Simulation summary

Formula & System & Functional & Remark & E$_{seg}$ at the most stable segregation site, relative to a substitutional site in bulk NiSi (negative if bound) [eV] \\
\hline
Ni_Si substitutional defect at the (011) twin boundary in MnP-type NiSi & 1 antisite/0.66 nm² & PBEsol & not checked against measurements & 0.09 \\